compound; space group; system; theory; remark; result
hydrogen interfacial diffusion at the coincidence-lattice interface of Cu(111) against Ru(0001); -; coincidence lattice with 13:12 surface cells, θ = 16.1°, ε(Ru) = -2.7%, -2.7%; r2SCAN; "this method missed its lab check; an idealized interface"; segregation energy from its most stable site in bulk Cu (negative if bound) -0.34 eV
Si0.5Ge0.5(100) passivated with OH on the Si end and H on the Ge end of every dimer, switching sides from one dimer to the next in the row; -; "Si atom (in SiH3; bonded to 3 H, and to Si of the surface) of reacted Si2H6 (split into SiH3 (on Si) and H4OSi (with OH from the slab, with no bond to the surface)), areal coverage of 0.82 per square nanometer"; PBEsol ΔSCF on r2SCAN+rVV10 geometries; "its lab check passed, but had no case like this; one random arrangement of the alloy; other products may be lower"; "core-level Si 2p3/2 binding energy (from the vacuum level of the adsorbate-free surface, calibrated to one measured line) 104.46 eV; core-level Si 2p3/2 binding-energy shift (relative to the substrate's own line) 0.70 eV"
aluminum and tungsten co-doped HfO2, monoclinic P21/c polymorph, 6.25% and 3.12% of cation sites respectively; -; fully relaxed, single Hf29Al2WO64 SQS; HSE06 on r2SCAN+rVV10 geometries; not checked against measurements; "highest filled level relative to the polar Pca21 phase's (aligned at the anions) 0.07 eV; lowest empty level relative to the polar Pca21 phase's (aligned at the anions) -0.12 eV"
GaAl3P4; P-43m; Mn on Al's site, an ordered alloy; r2SCAN with HSE06 band edges; "less sure for a partly filled d or f shell; this method missed its lab check"; "transition level above valence band (+1/0) 0.44 eV; transition level below conduction band (+1/0) 1.86 eV; transition level above valence band (0/-1) 0.81 eV; transition level below conduction band (0/-1) 1.49 eV"
zincblende InP; -; N_P–H_i pair, 0 charge state, C_3v configuration; r2SCAN; -; "bond length H-N (at the defect, 64-site cell, one k-point) 1.038 Å; net spin moment 1 μB"
amorphous In-Zn oxide (In:Zn = 2:1); -; "In atom (with a share of the trapped electrons; neighbours O at 2.06, 2.13, 2.19 and 2.28 Å; nearest metal In at 2.78 Å; 1.75 Å from the defect) at an O vacancy holding one H (charge -1; as H on metal; the missing O was bonded to 3 In; nearest metals In at 1.7 Å, In at 1.9 Å, In at 2.2 Å, In at 3.3 Å and In at 3.7 Å)"; HSE06 on r2SCAN geometries; "such values missed their lab check, which had only other elements; a learned potential made the glass; it may ionize in a larger cell; metals trap two of the electrons, and in HSE06 such forms are almost never as stable as charge +1; the sign means little, as η is near 1"; "quadrupole coupling C_Q of ¹¹⁵In -139 MHz; field-gradient asymmetry η 0.90"
4H-SiC; P63mc; point defect Gd_C, 4H, C(k) site, q = +2, 1 unpaired e⁻, off-center Gd; r2SCAN; -; "on-site force constant of Gd (softest direction) 8.9 eV/Å²; on-site force constant of Gd (intermediate direction) 20.4 eV/Å²; on-site force constant of Gd (stiffest direction) 41.6 eV/Å²"
m-ZrO2; -; point defect Pt_Zr, charge +2, spin 1, about C1 symmetry, nucleus: O with 3 Zr at 2.05 to 2.20 Å, 2.76 Å from the atom with the most spin; r2SCAN on HSE06 geometries; "a lower, rearranged state exists; the sign means little, as η is near 1"; quadrupole coupling eQVzz/h of ¹⁷O 1.03 MHz